DFT results

At the RPBE ΔSCF on r2SCAN+rVV10 geometries level, a surface Ti atom (bonded to 5 N, and to Cl of the adsorbate; 0.1 Å above the adsorbate-free surface's top heavy atom) beside the adsorbed product of the step BCl3 → BCl2* + Cl* on pristine TiN (100) facet (0.86 nm⁻² coverage) (remark: its lab check passed, but had no case like this; its calibration, in a metal, may not carry over; the product may have lower forms) shows a core-level Ti 2p3/2 binding energy (from the Fermi level, calibrated to one measured line) of 455.20 eV.